Compound  Symmetry  System  Method  Remark  Valence band maximum below the vacuum level [eV]
(110) Ba2CaTeO6 surface  Fm-3m  d_slab = 11.8 Å  BLYP  -  5.14
(11-20) InScO3 surface  R3m  d_slab = 5.1 Å  HSE  -  6.90
BiRhBr6  C2  2D sheet, 2-layer  LDA  -  6.39
(10-11) Cr2InCl6 surface  P-31m  d_slab = 12.7 Å  HSE  doubtful  5.59
(100) LaCoSb2 surface  P4/nmm  d_slab = 4.3 Å  r²SCAN  -  4.39
(11-20) ordered Sc0.5Al0.5N surface  P3m1  d_slab = 5.0 Å  GGA-PBEsol  -  4.42
Na3BrI2  I4/mmm  (110) surface, 12.6 Å film  r2SCAN-L  -  6.12
TiSn2S2Se4  C2/m  2D sheet, 1 ML  r2SCAN+D3(BJ)  -  5.99
(001) Rb2VSe5 surface  C2  d_slab = 9.8 Å  r²SCAN  not the ground state  4.27
(11-20) BaPbF6 surface  R-3  d_slab = 11.1 Å  GGA-PBEsol  -  9.25
(010) KSnH surface  P2_1/m  d_slab = 6.9 Å  r²SCAN  -  2.89
(100) LaCN2F surface  Cmcm  d_slab = 7.7 Å  sX-LDA  -  5.81
(010) MgCdZnSe3 surface  Imm2  d_slab = 8.3 Å  PBEsol+D3(BJ)  -  5.86
(100) ordered Cd0.2Hg0.4Zn0.4Se surface  I-4m2  d_slab = 8.3 Å  r²SCAN  -  5.64
MgAgP  F-43m  (110) surface, 4.3 Å film  HSE  -  4.47
(110) chalcopyrite CuBSe2 surface  I-42d  d_slab = 3.7 Å  r2SCAN+D3(BJ)-ATM  -  5.83